{"formula": "a-InGaZnO4 (low density, 5.53 g/cc)", "case": "Zn atom (neighbours O at 1.80, 1.88 and 2.20 Å; nearest metal Zn at 2.90 Å; 2.41 Å from the defect) at an O vacancy (charge +2; the missing O was bonded to 2 Ga and 3 Zn; nearest metals Zn at 2.1 Å, Ga at 2.2 Å, Zn at 2.4 Å, Zn at 2.4 Å and Ga at 2.8 Å)", "xc": "r²SCAN", "remark": "not checked against measurements; a learned potential made the glass; includes a lasting rearrangement of the glass; without the cell's charged background, about 0.2 eV higher per unit of positive charge; with the core hole its sign may differ", "initial-state Zn 1s binding-energy shift (relative to its element's mean in the defect-free film) [eV]": 1.13, "initial-state Zn 1s binding-energy shift (relative to the same atom without the defect) [eV]": 0.87}